Calculations on the reaction Si-O + HBr → Si-Br + H-O of one molecule with one Si-O bond in amorphous phase of Si4O5N2 (lowest found in a search over such bonds) with r²SCAN+rVV10 (remark: this method missed its lab check on reaction energies; a learned potential made the glass) yield a net reaction energy E_rxn (reference: molecule in vacuum and empty glass matrix, negative values favorable) of -0.47 eV.
With DFT-HSE06, we obtain for an In_Al center in Al8As7Sb [F-43m] (an ordered alloy, on the 16e site with 4 As neighbours at a mean 2.48 Å, with the pure elements as reservoirs) (remark: not checked against measurements) a formation energy (E_F = E_g/2) of 0.51 eV, a favored charge state for the Fermi level at the gap center of 0.00 e and a defect formation energy at the valence band maximum (q = 0) of 0.51 eV.
With rev-vdW-DF2//r²SCAN+rVV10, we obtain for the reaction O-AlMe(OiPr)* + H2O → O-Al(OH)(OiPr)* + CH4 (co-reactant's ligand exchange; following O-H* + AlMe2(OiPr) → O-AlMe(OiPr)* + CH4; the grafted Al is bonded to two O of the surface) on hydroxylated monoclinic ZrO2 (-111) with a bridging OH density of 4.5 nm⁻² (1.33 nm² cell) (remark: not checked against measurements) a reaction energy from separated reactants to separated products of -1.49 eV, an E_rxn at the preferred site among those considered (non-interacting reactants to non-interacting products) of -1.56 eV, a relative energy of the adsorbed product state before desorption (separated reactants = 0) of -1.62 eV and an E_des of the gas-phase product of 0.13 eV.
Calculations on the etch step (*O)2SiF2 + HF(g) + H2O(g) → (*O)SiF3 + *OH + H2O(g) (HF breaking the Si-O back bond, with H2O as the proton's relay) on (0001)-oriented α-quartz (SiO2) with surface fluorine at an areal density of 9.7 atoms/nm² (1.44 nm² cell) with HSE06-D3(BJ)//r²SCAN+rVV10 (remark: r2SCAN+rVV10 missed its lab check on barriers; a barrierless path may exist; the saddle may be that of another motion) yield an activation energy from the adsorbed state of 0.87 eV, a TS energy relative to isolated reactants of 0.16 eV and a reverse barrier from the adsorbed products of 0.63 eV.
With HSE06 ΔSCF on r²SCAN+rVV10 geometries, we obtain for a Cl atom (in C2H6ClSi; bonded to Si) of reacted SiMe2Cl2 (split into C2H6ClSi (on O) and Cl (on Al)) on pristine (0001) facet of α-phase Al2O3 (coverage 0.73 per nm²) (remark: its lab check passed, but had no case like this; other products may be lower) a Cl 2p3/2 BE (vs. E_vac of the adsorbate-free surface, one-point calibration to experiment) of 204.25 eV.
With transition-state theory with Eckart tunneling on r²SCAN-D4//ωB97X-D3(BJ), we obtain for the gas-phase formation of SiClI3 and CH4 from SiClI2CH3 and HI by protonolysis (remark: the same calculation in ωB97M-V missed its lab check on rates) a decadic logarithm of the reaction rate constant in cm³ per molecule per second at 100 °C in the high-pressure limit of -42.3, a decadic logarithm of the reaction rate constant in cm³ per molecule per second at 200 °C in the high-pressure limit of -36.3, a decadic logarithm of the reaction rate constant in cm³ per molecule per second at 300 °C in the high-pressure limit of -32.5 and a decadic logarithm of the reaction rate constant in cm³ per molecule per second at 400 °C in the high-pressure limit of -29.7.
Calculations on the gas-phase dissociation Si(OMe)3(dmae) → Si(OMe)3 + dmae (dmae: 2-dimethylaminoethoxo) with B2GP-PLYP-D3(BJ)//ωB97X-D3(BJ) (remark: not checked against measurements) yield a BDE at 0 K of 5.40 eV.
Calculations on the reaction HF(g) → F(surface) + 1/2 H2(g) on clean (2×2) adatom-reconstructed Si(111) surface, with rest atoms, after uptake of 5.2 F atoms/nm² (1.53 nm² cell) with HSE06//r²SCAN+rVV10 (remark: r2SCAN+rVV10 missed its lab check on metals; a rebuilt layer, which a real surface needn't reach) yield a mean energy change of the reaction on going from zero to this coverage of -1.82 eV.
Calculations on the reaction Cl* + H* → HCl(g) (recombinative desorption) at two neighbouring top atoms (Ge-Cl and Sn-H) on otherwise H-terminated Ge(111) (1.25 nm² cell) with RPBE//r²SCAN+rVV10 (remark: not checked against measurements; its electronic state is in doubt) yield a reaction energy, final state = products on the surface before desorption of 1.15 eV and a desorption energy of the gas-phase product of 0.06 eV.
Calculations on the reaction Cu* + Hacnac(g) → Cu(acnac)* + H* (on O) (acnac = 4-iminopent-2-en-2-olate) at a top Cu atom (originally bonded to 3 O) on CuO (111) surface, no adsorbates (1.39 nm² cell) with r²SCAN+rVV10 (remark: not checked against measurements; r2SCAN+rVV10 distorts this crystal's cell) yield a ΔE of ligand uptake of -2.09 eV.
With rev-vdW-DF2, we obtain for the reaction Ru(Me-amd)2(CO)2* → Ru(CH3NC(CH3)NCH2)(Me-amd)(CO)2* + H* on Ru(0001) precovered with 4.4 C2H5 per nm² (1.59 nm² cell, Me-amd: N,N'-dimethylacetamidinate) (remark: this method missed its lab check on clean surfaces' barriers; the layer rearranges into a higher form than its reference, and a lower one may exist; the search may have missed a lower arrangement of the layer; it binds differently on the clean surface) a ΔE_TS relative to the clean surface (gas-phase reference for both) of 2.88 eV.
With DFT-r2SCAN, we obtain for an O atom (bonded to 2 In and 2 Zn; 2.81 Å from the defect) at an O vacancy (charge 0; the missing O was bonded to 2 In and 2 Zn; nearest metals Zn at 1.4 Å, Zn at 1.5 Å, In at 2.4 Å, In at 2.6 Å and Zn at 3.6 Å) in non-crystalline In–Ga–Zn oxide with [In]:[Ga]:[Zn] = 3:1:1 (remark: not checked against measurements; a learned potential made the glass; with the core hole its sign may differ) an O 1s BE shift (initial state only) vs. mean O BE of the defect-free film of 0.42 eV and an initial-state contribution to the O 1s binding energy shift, referenced to the same atom with no defect present of -0.03 eV.